Experiment gives CdTe (F-43m) an ionisation energy of 5.8 eV. According to PBEsol, the (001) surface of CdTe (Pnma) (11.5 Å film) has an IP of 5.3 eV. At the AM05 level, Ge2Si5C (P3m1) shows a D(E) averaged from about 0.4 eV below to about 0.4 eV above EF of 0.098 states/eV per atom. In experiments on bulk Al2Se3 (defect wurtzite, P63mc), the band gap is 3.1 eV (300 K). According to HSE06, a (110)-oriented aluminum selenide surface (Imm2) (thickness t = 14.5 Å) has a calculated band gap of 3.2 eV. At the WC level, NiAs-type PtSn (P63/mmc) shows a D(E) averaged from about 0.4 eV below to about 0.4 eV above EF of 0.381 states/eV per atom. According to HSE06+D3(BJ), Ga6TeSe2S3 (P3m1) has a calculated widest band gap in the vicinity of the Fermi level of 0.964 eV and a calculated E_gap (HOMO-LUMO) of 0.964 eV. At the r2SCAN level, a (010)-oriented SrScCuTe3 surface (P2_1/m) (thickness t = 4.2 Å) shows an EA of 3.3 eV. According to r2SCAN, CuAg2TaSSe3 (Cm) has an electron effective mass m* of 1.11 m₀. At the r²SCAN+D3(BJ)-ATM level, BaZnSi (P63/mmc) shows a formation energy per atom of -0.5 eV per atom. According to BEEF-vdW, a (010)-oriented CrPtNi3 surface (C2/m) (thickness t = 7.2 Å) (remark: doubtful: it includes the strain energy of another functional's geometry) has a specific surface energy of 2.4 J/m2. Experimentally, Pb3O4 (P42/mbc) has a band gap of 2.1 eV (n-type). According to HSE06, the (100) surface of Pb3O4 (Pbam) (6.8 Å film) has a calculated band gap of 2.7 eV. At the PBEsol level, a (010)-oriented Mg2Cd3STe4 surface (Cm) (thickness t = 6.7 Å) shows a calculated band gap of 1.9 eV. At the r2SCAN level, a (100)-oriented CaCo2B2N surface (I4/mmm) (thickness t = 3.4 Å) shows an average nearest-neighbor distance of 1.786 Å, a slab thickness between the outermost nuclei of 2.015 Å and a closest atom–atom distance of 1.363 Å. At the HSE12 level, a (101)-oriented FeCo5 surface (P4/mmm) (thickness t = 14.3 Å) (remark: doubtful: the run may have ended in a false, metastable or unconverged electronic or spin state) shows a vacuum work function of 4.4 eV. According to PBEsol+U, a (100)-oriented AgZnVO4 surface (I-4) (thickness t = 10.1 Å) has a calculated direct gap Eg,dir of 2.435 eV. According to MACE-MPA-0 (machine-learned potential), the neutral oxygen vacancy in BaIr2O6 (P-31m) (pure-element reservoirs, 27-atom supercell) has a defect formation enthalpy ΔHf of 2.8 eV. According to rVV10, As substituting for Te (site 2 of 2) in Pt2SSe2Te (Pm) (1 in 4) has a substitution energy E_sub of 0.1 eV. At the r2SCAN level, a (11-20)-oriented PtNi3 surface (R-3m) (thickness t = 5.2 Å) (remark: doubtful: the cell isn't fully relaxed) shows a vacuum work function of 4.6 eV. At the PBEsol level, the neutral selenium vacancy (site 2 of 3) in LaY4Se5 (R-3m) (pure-element reservoirs, 30-atom supercell) shows a defect formation enthalpy ΔHf of 3.9 eV. According to PBEsol, oxygen-site nitrogen (next to 3 Sn) in Mn2Sn3O8 (C2/m) (site fraction 1/16) has a D(E) averaged from about 0.4 eV below to about 0.4 eV above EF of 0.114 states/eV per atom, a spin polarization around the Fermi energy of 98.01 %, a total magnetization of the cell of 19 Bohr magnetons and a maximum local spin moment of 4.057 Bohr magnetons. According to r2SCAN, Ag2GaGeTe4 (I-4) has a cell length a of 6.408 Å and a c-axis length of 12.41 Å. At the CAM-B3LYP level, In6Ga2As4SbP3 (Fmm2) (remark: doubtful: it includes the strain energy of another functional's geometry) shows a mixing enthalpy with respect to Pmm2 In3GaAs2Sb2 and Pmm2 In3GaAs2P2 of 6.152 meV/atom. According to PBEsol, a (010)-oriented BaMo2F8 surface (Immm) (thickness t = 8.3 Å) (remark: not the ground state) has a calculated band gap of 1.0 eV. According to PBEsol, BaAuGa2 (R-3m) has a cell volume per atom of 25 Å³/atom. At the PBEsol level, Si substituting for Ge (next to 4 Ge and 4 Zr) in ZrAuGe2 (P4/nmm) (1 in 16) shows a D(E) averaged from about 0.4 eV below to about 0.4 eV above EF of 0.438 states/eV per atom.